DFT results

| crystal | symmetry | case | method | solar cell efficiency limit η_max at 500 nm absorber thickness including spin-orbit interaction [%] | independent-particle electronic dielectric constant ε∞ with SOC |
|---|---|---|---|---|---|
| LuWSe2Br3 | P3 | gap: HSE06, wavelength: 589, thickness: 500 | r2SCAN with spin-orbit coupling, by independent particles and with the shift to HSE06's gap | 24.5 | 6.34 |